First-principles data

## Pt2CuZn [Fm-3m], (110) surface, 6.4 Å film
PBEsol results
average distance from each atom to its closest neighbor: 2.566 Å
slab thickness d between the centres of the outermost atoms: 4.408 Å
shortest interatomic contact: 2.527 Å